Calculated properties

We ran DFT-HSE06 on the (100) surface plane of Ag2GaBO4 [I-4] (7.3 Å slab) and found that its surface energy σ is 1.1 J m-2.
When the (11-20) surface of In2Ga2N3As [P3m1] (8.9 Å film) is calculated with DFT-r2SCAN, the surface energy σ is 0.7 J m-2.
When the (010) surface of Pb2SnS3 [Pmmn] (12.4 Å film) is calculated with DFT-r2SCAN, the surface energy σ is 0.2 J m-2.
We ran r2SCAN+rVV10 on the (010) surface of Y3RhNi [P21/m] (7.9 Å film) and found that its surface energy σ is 1.4 J m-2.
We ran DFT-r2SCAN on the (101) surface plane of α-copper(I) tetrabromoaluminate (5.0 Å slab) and found that its surface energy σ is 0.1 J m-2.
We ran DFT-PBEsol on the (11-20) surface plane of CaBi2O6 [P-31m] (8.3 Å slab) and found that its surface energy σ is 1.1 J m-2.
We ran DFT-PBEsol on the (0001) surface plane of ilmenite-type zinc metastannate (9.4 Å slab) and found that its surface energy σ is 0.5 J m-2.
When the (11-20) surface plane of GaPbIO6 [P312] (5.2 Å slab) is calculated with MACE-MPA-0 (machine-learned potential), the surface energy σ is 0.6 J m-2.
We ran DFT-PBEsol on the (001) surface plane of La2AgAs [Cmcm] (8.8 Å slab) and found that its surface energy σ is 0.6 J m-2.
We ran r2SCAN+SOC on the (100) surface plane of MgGa2GeN4 [I-42m] (6.9 Å slab) (remark: doubtful: it includes the strain energy of another functional's geometry) and found that its surface energy σ is 3.3 J m-2.
We ran DFT-HSE06 on the (010) surface of Ga4N3As [Cm] (6.7 Å film) (remark: doubtful: it includes the strain energy of another functional's geometry) and found that its surface energy σ is 0.5 J m-2.
We ran SevenNet-0 (machine-learned potential) on the (010) surface plane of Ti3C2N [Immm] (4.3 Å slab) and found that its surface energy σ is 1.7 J m-2.
We ran MACE-MPA-0 (machine-learned potential) on the (10-10) surface of YbZnSn [P63mc] (11.9 Å film) and found that its surface energy σ is 1.1 J m-2.
When the (100) surface plane of Fe2Ir5Ni2 [C2/m] (10.5 Å slab) is calculated with HISS (remark: not the ground state; doubtful: it includes the strain energy of another functional's geometry), the surface energy σ is 2.9 J m-2.
When the (100) surface plane of Pt2Cu5Ge [Pbam] (13.1 Å slab) is calculated with PET-OMat-S (machine-learned potential), the surface energy σ is 1.6 J m-2.
We ran vdW-DF3-opt1 on the (10-10) surface plane of AgF (silver fluoride) [P63/mmc] (13.2 Å slab) (remark: doubtful: it includes the strain energy of another functional's geometry) and found that its surface energy σ is 0.5 J m-2.